Q: What does PBE+D3(BJ) give for tetragonal Sn2CGe in P-4m2?
A: The DOS near EF (about ±0.4 eV) is 0.211 states/eV per atom.

Task: estimate the rigid-ion Morse (force field) result for BaSrTiSnO6 in Pmmm.
Answer: VRH shear modulus G 90.89 GPa, E_Hill 229.2 GPa, maximum zone-centre phonon frequency ω_max of the modelled cell 751.4 cm^-1, Poisson's ratio (Voigt–Reuss–Hill average) 0.261, longitudinal sound velocity vl (polycrystalline) 6.738 km s⁻¹ and polycrystalline shear wave velocity 3.833 km s⁻¹

Q: What does DFT (PBE) give for Sn2GeSi in P3m1?
A: The atomic volume is 28.8 Å3/atom.

Task: estimate the PW91 result for tetragonal TlGaSeTe(100) in P4/mbm (d_slab = 8.5 Å) (remark: doubtful: it includes the strain energy of another functional's geometry).
Answer: surface energy per unit area 0.15 J/m²

Q: What does DFT (PBEsol) give for P_Nb[0] in tetragonal NbP in I4_1md (36-atom supercell)?
A: The avg. 1NN radial relaxation around the defect (+ outward, − inward) is 0.001 Å and the max. displacement of host atoms is 0.077 Å.

Task: estimate the HSE06@PBE result for orthorhombic CsHClF in Ima2.
Answer: theoretical width of the largest electronic gap close to EF 6.590 eV and theoretical energy gap between occupied and unoccupied states 6.590 eV

Q: What does DFT (r2SCAN) give for Si_N (next to 4 In, 1 Sc and 1 Y) in tetragonal YScInN3 in I4mm (1/15 substitution)?
A: The ΔE_sub is 4.35 eV.

Q: What does PBE+D3(BJ) give for TiSSe in P63mc?
A: The formation energy from the elements is -1.27 eV per atom.

Task: estimate the rVV10 result for P_Se (3-fold site) in rhombohedral GeSc2Se2Te2 in R3m (1/8 substitution).
Answer: ΔE_sub 1.41 eV

Task: estimate the DFT (PBEsol) result for CsRbSiBrI5 in Imm2.
Answer: a-axis lattice constant 7.902 Å, lattice parameter b 7.944 Å, c 11.07 Å, ρ 4.592 g/cm^3, average nearest-neighbor distance 2.894 Å and shortest interatomic distance d_min 2.407 Å

Task: estimate the DFT (PBE) result for the (100) surface of Cu2AlN2I in I-4m2 (3.8 Å film).
Answer: DOS near EF (about ±0.2 eV) 0.808 states/eV per atom

Task: estimate the HSE06@PBE result for trigonal Ga2AlAs3 in P3m1.
Answer: theoretical VBM–CBM gap 1.18 eV

Task: estimate the DFT (LDA) result for V_Mo[0] in hexagonal TiMoSe4 in P-6m2 (24-atom supercell, elemental reference states).
Answer: ΔEf 5.30 eV

Q: What does PBE+D3 give for Zn_Al in orthorhombic ordered Ga0.5Al0.5N in Pmc2_1 (1/8 substitution) (remark: doubtful: the moment doesn't fit the electron count, so bands are partly filled on this k-mesh)?
A: The total spin moment per cell is 0.734 Bohr magnetons and the largest local spin magnetic moment μ_spin is 0.093 Bohr magnetons.

Q: What does PET-MAD-S 1.6 (machine-learned potential) give for orthorhombic WMoS2O2 in Cmmm?
A: The bulk modulus is 210 GPa.

Task: estimate the DFT (PBE) result for N_i[0] in GaN (supercell size: 36 atoms, chemical potential limit: Ga-rich).
Answer: ΔEf 5.60 eV

Task: estimate the GLLB-SC result for orthorhombic HfNF in Pmn2_1.
Answer: hole effective mass (harmonic mean over directions) 1.153 mₑ

Q: What does DFT (PBEsol) give for V_In[0] in rhombohedral InGaNAs in R3m (28-atom supercell, elemental reference states) (remark: doubtful)?
A: The ΔEf is -1.97 eV.

Q: What does DFT (LDA) give for Sb_Ti in trigonal TiMoS3Te in P3m1 (1/4 substitution) (remark: doubtful: it includes the strain energy of another functional's geometry)?
A: The ΔE_sub is 4.02 eV.

Q: What does PBE+D3 give for rhombohedral ordered In0.5Ga0.5S in R3m?
A: The theoretical width of the largest electronic gap close to EF is 1.033 eV and the theoretical energy gap between occupied and unoccupied states is 1.033 eV.

Task: estimate the DFT (r2SCAN) result for Y2AlGaO6 in R3.
Answer: formation energy from the elements -3.28 eV per atom

Task: estimate the PBE+D3(BJ) result for As substituting for Se in MoSeTe in P-6m2 (1 in 8) (remark: doubtful).
Answer: total spin moment per cell 0.192 Bohr magnetons and largest local spin magnetic moment μ_spin 0.020 Bohr magnetons

Task: estimate the DFT (PBEsol) result for monoclinic In2Ga3AlN6 in Cm.
Answer: hole effective mass (harmonic mean over directions) 0.368 mₑ

Q: What does PW91 give for the (110) surface of InAl2N3 in Cmc21 (9.8 Å film)?
A: The ionisation energy is 5.30 eV.